First-principles data

dissolved hydrogen in tungsten containing 10 parts per million titanium at 295 °C / PBE with harmonic solubility and trapping / log10 of the apparent Sieverts' constant in mol/(m³ Pa^½): -9.14
dissolved hydrogen in molybdenum containing 1000 parts per million rhodium at 100 °C / PBE with harmonic solubility and trapping / log10 of the apparent Sieverts' constant in mol/(m³ Pa^½): -7.34
H in Rh with 10000 ppm Ti at 150 °C and +1.5 GPa / PBE with harmonic solubility and trapping (remark: positive pressure is hydrostatic tension) / log10 of the apparent Sieverts' constant in mol/(m³ Pa^½): -2.64